1. orthorhombic CaPtSi (010) (#62), thickness t = 4.3 Å: r²SCAN+SOC DOS within ~0.2 eV of EF 0.545 states/eV per atom
2. hexagonal Cu11Al (10-10) (#189), thickness t = 11.4 Å: r²SCAN+D3(BJ) (remark: doubtful) DOS within ~0.2 eV of EF 0.347 states/eV per atom